| Compound | Symmetry | System | Method | Mean N–O distance (defect N to 2 O neighbours) [Å] |
|---|---|---|---|---|
| monoclinic HfO₂ | P2₁/c, no. 14 | interstitial N atom, charge state +2, C1 symmetry | RPBE at r2SCAN's lattice | 1.382 |